{"formula": "wurtzite-phase ZnO(0001) ALD starting surface with 5.6 bridging hydroxyls (OH) per nm²", "case": "reaction O-H* + Ti(OiPr)4 → O-Ti(OiPr)3* + iPrOH (first ligand exchange), in-plane supercell area 1.08 nm²", "xc": "r²SCAN+rVV10", "remark": "crowded by its periodic images; the polar slab has an unscreened field", "q_Bader of the reacting H atom at the TS [e]": 0.61, "q_Bader of the reacting Ti atom at the TS [e]": 2.34}